Calculated properties

- Ni(CH2CHCH)_ads → Ni_ads + CH2CHCH_ads on Ni/Si-terminated NiSi(111): RPBE//rev-vdW-DF2 (remark: this method puts whole depositions too far uphill) ΔE of reaction with adsorbates at infinite separation -0.12 eV
- amorphous TiO2 with 4.1 OH/nm², reaction Ru(PhEt)(Et-chd) → Ru(PhEt)* + Et-chd (Ru(PhEt)(Et-chd) = (1-ethyl-1,4-cyclohexadiene)(ethylbenzene)ruthenium), 1.46 nm² cell: optB88-vdW//r²SCAN+rVV10 (remark: not checked against measurements; its electronic state is in doubt; may be too low, as electrons probably enter the slab's coarsely sampled conduction band; one patch of a glass that a learned potential made) ΔEr for non-interacting reactants going to non-interacting products 0.56 eV
- the reaction N(CH3)2* + NH3* → HN(CH3)2* + NH2* on W(110): optB88-vdW//rev-vdW-DF2 (remark: not checked against measurements) ΔE of reaction with adsorbates at infinite separation -0.16 eV
- hydroxylated (0001) surface of α-Al2O3 with a bridging OH density of 15.3 nm⁻², reaction O-AlMe(OiPr)* → O-AlHMe* + Me2C=O (β-hydride elimination; following O-H* + AlMe2(OiPr) → O-AlMe(OiPr)* + CH4; the grafted Al is bonded to one O and one OH of the surface), 1.37 nm² cell: HSE06-D3(BJ)//r²SCAN+rVV10 (remark: not checked against measurements) reaction energy with products at infinite separation 2.54 eV, reaction energy, final state = products on the surface before desorption 1.88 eV, desorption energy of the gaseous product 0.66 eV
- otherwise clean Si(001)-2×1 with one C atom in the nearest like top site not bonded to the site, reaction Cl* + H* → HCl(g) (recombinative desorption) at the two atoms of one dimer (Si-Cl and Si-H), 2.36 nm² cell: r²SCAN+rVV10 (remark: not checked against measurements) reaction energy with products at infinite separation 2.94 eV
- the reaction Al(CH3CH(CH2)CH3)F2* → Al(CH3CH(CH2)CH3)F* + F* on Al-terminated γ-TiAl(110): rev-vdW-DF2 (remark: this method puts whole depositions too far uphill) ΔE of reaction with adsorbates at infinite separation 0.43 eV
- Ta(NH2)Cl* → TaCl* + NH2* on the N-terminated ε-TaN(10-11) surface: r²SCAN+rVV10//rev-vdW-DF2 (remark: this method puts whole depositions too far uphill) ΔE of reaction with adsorbates at infinite separation -0.05 eV
- the reaction SiCl2N(CH3)2* → SiClN(CH3)2* + Cl* on Si-terminated C54-TiSi2(111): optB88-vdW//rev-vdW-DF2 (remark: not checked against measurements) ΔE of reaction with adsorbates at infinite separation 0.43 eV
- the reaction cyclo[C(CH2CH2)CHCHCHCH]* + O* → cyclo[C(CHCH2)CHCHCHCH]* + OH* on Ru(10-11): optB88-vdW//rev-vdW-DF2 (remark: not checked against measurements) ΔE of reaction with adsorbates at infinite separation -0.16 eV
- w-CoO(0001) with a bridging OH density of 5.7 × 10¹⁴ cm⁻² (Co native oxide model), reaction RuCp2 → Ru(C5H5)* + C5H5* (RuCp2 = bis(cyclopentadienyl)ruthenium), 1.40 nm² cell: HSE06-D3(BJ)//r²SCAN+rVV10 (remark: not checked against measurements) reaction energy to the adsorbed products, relative to the separated reactants 0.73 eV
- Si0.5Ge0.5(100) (2×1) reconstruction with one F on each atom of the dimers, etch step (*Si)2(*SiF)GeF + F(g) → (*Si)2GeF2 + *SiF• (F• breaking the Ge-Si dimer bond, from the Ge side), at a site where one Ge atom starts bonded to F at 1.74, Si at 2.40, Si at 2.41, Si at 2.46 Å, 1.22 nm² cell: r²SCAN+rVV10 (remark: not checked against measurements; one random arrangement of the alloy) ΔE_rxn (separated reactants → product) -3.21 eV
- reaction Al(CH3CH(CH2)CH3)I2* → Al(CH3CH(CH2)CH3)I* + I* on Al-terminated θ-CuAl2(001): RPBE//rev-vdW-DF2 (remark: this method puts whole depositions too far uphill) ΔE of reaction with adsorbates at infinite separation 0.03 eV
- the reaction SiH2* → SiH* + H* on Mo/Si-terminated tetragonal MoSi2(110): RPBE//rev-vdW-DF2 (remark: not checked against measurements) ΔE of reaction with adsorbates at infinite separation 0.11 eV
- the reaction Mo(NH3)Cl2* → Mo(NH2)Cl2* + H* on Mo/N-terminated β-Mo2N(001): r²SCAN+rVV10//rev-vdW-DF2 (remark: this method puts whole depositions too far uphill) ΔE of reaction with adsorbates at infinite separation -0.38 eV
- CH2NH(a) → CHNH(a) + H(a) on NiAl(110)-Al/Ni: RPBE//rev-vdW-DF2 (remark: not checked against measurements) ΔE of reaction with adsorbates at infinite separation 0.05 eV
- amorphous SiO2, reaction Si-O + CH3OH → Si-OCH3 + H-O of one molecule with one Si-O bond, at one 1.63 Å bond picked for a low transition state, with the attacked Si bonded to 4 O, and the leaving O to 2 Si at an angle of 125° to the bond: rev-vdW-DF2 on r²SCAN+rVV10 geometries (remark: the same calculation in r2SCAN+rVV10 missed its lab check on reaction energies; a learned potential made the glass) reaction energy ΔE referenced to the isolated molecule and the bare glass, negative if favorable -0.58 eV
- dissociation of adsorbed HN(CH3)2 into adsorbed N(CH3)2 and an adsorbed H atom on Ni-terminated δ-Ni2Si(100) (axes b < a < c): r²SCAN+rVV10//rev-vdW-DF2 (remark: not checked against measurements) ΔE of reaction with adsorbates at infinite separation 0.33 eV
- the reaction Co(NO)* → Co* + NO* on Co/Si-terminated CoSi(100) precovered with 15.4 Si per nm², 1.17 nm² cell: r²SCAN+rVV10//rev-vdW-DF2 (remark: this method puts whole depositions too far uphill; the surface itself rearranges; the layer rearranges into a higher form than its reference, and a lower one may exist; the slab's lower magnetic state isn't used) ΔE of reaction with adsorbates at infinite separation -1.15 eV
- AlH(CH3)F(a) → Al(CH3)F(a) + H(a) on RhAl(110)-Al/Rh: optB88-vdW//rev-vdW-DF2 (remark: this method puts whole depositions too far uphill) ΔE of reaction with adsorbates at infinite separation 0.05 eV
- bare Mo(110), reaction MoOCl4 → MoCl4* + O*, 1.12 nm² cell: rev-vdW-DF2//r²SCAN+rVV10 (remark: not checked against measurements) reaction energy to the adsorbed products relative to the separated reactants (annealed surface) -7.28 eV
- H loss from CH3NH* to give CH2NH* and H* on the Si-terminated (210) facet of TiSi (axis convention b < c < a): RPBE//rev-vdW-DF2 (remark: not checked against measurements) ΔE of reaction with adsorbates at infinite separation 0.71 eV
- SiCl3CH3(a) → CH3(a) + SiCl3(a) on the iridium (111) surface: r²SCAN+rVV10//rev-vdW-DF2 (remark: not checked against measurements) ΔE of reaction with adsorbates at infinite separation -1.24 eV
- dissociation of adsorbed BHOC(CF3)(CHC(CF3)(O)) into adsorbed BOC(CF3)(CHC(CF3)(O)) and an adsorbed H atom on the (211) surface of Rh: rev-vdW-DF2 (remark: not checked against measurements) ΔE of reaction with adsorbates at infinite separation -0.82 eV
- the reaction SiCl* + H* → HCl* + Si* on Si-terminated NbSi2(10-12): r²SCAN+rVV10//rev-vdW-DF2 (remark: not checked against measurements) ΔE of reaction with adsorbates at infinite separation 1.75 eV
- reaction CH3C* → CH2C* + H* on Si-terminated ZrSi2(021) (axes c < a < b): r²SCAN+rVV10//rev-vdW-DF2 (remark: not checked against measurements) ΔE of reaction with adsorbates at infinite separation 0.22 eV
- dissociation of adsorbed CH3C(CH)CH2 into CH3C(C)CH2* and H* on Al-terminated Al3Ta(110): RPBE//rev-vdW-DF2 (remark: not checked against measurements) ΔE of reaction with adsorbates at infinite separation 0.63 eV
- Si(110), with one H on each top Si atom, etch step (*Si)(*SiH)SiH2 + H(g) → (*Si)SiH3 + *SiH• (H• breaking the Si-Si chain bond; once the site has reacted with 1 H2), 1.25 nm² cell: rev-vdW-DF2//r²SCAN+rVV10 (remark: not checked against measurements) reaction energy from separated reactants to product at the most favorable site found -1.02 eV
- the reaction CH3N(CH2)CH2CH2N(CH3)CH3* → CH3N(CH)CH2CH2N(CH3)CH3* + H* on Al/Co-terminated CoAl(110): RPBE//rev-vdW-DF2 (remark: not checked against measurements) ΔE of reaction with adsorbates at infinite separation -0.61 eV
- CH2CCCHCHC(a) → CHCCCHCHC(a) + H(a) on IrAl(110)-Al/Ir: optB88-vdW//rev-vdW-DF2 (remark: not checked against measurements) ΔE of reaction with adsorbates at infinite separation 0.30 eV
- scission of SiICH2CHCH2* into SiCH2CHCH2* and I* on Si-terminated MnP-type RhSi(011) (cell axes ordered b < a < c): r²SCAN+rVV10//rev-vdW-DF2 (remark: not checked against measurements) ΔE of reaction with adsorbates at infinite separation 0.02 eV
- clean Ge(001)-2×1, strained by +1.5% in its plane, reaction BH3(g) → BH2* + H* (dissociative adsorption) at the two atoms of one dimer (bare Ge and bare Ge), 2.64 nm² cell: RPBE//r²SCAN+rVV10 (remark: not checked against measurements; other bonds change too) reaction energy ΔE, separated reactants → product -0.90 eV
- AlN(0001) slab in which three of every four top aluminum atoms carry NH2 and the fourth carries NH3, reaction Hacac → C5H7O2* + H* (Hacac = acetylacetone (enol)), 1.00 nm² cell: HSE06-D3(BJ)//r²SCAN+rVV10 (remark: not checked against measurements; the polar slab has an unscreened field) reaction energy to the adsorbed products, relative to the separated reactants -0.57 eV